{"formula": "Mn6LuGe6", "sg": "P6/mmm", "xc": "DFT-r2SCAN", "calculated band gap [eV]": 0.00}